Simulation summary

[SevenNet-0 (machine-learned potential)] BSbO4 [P3_121]: compression modulus = 41 GPa
[PBEsol] In2AlN3 [P3m1]: compression modulus = 152 GPa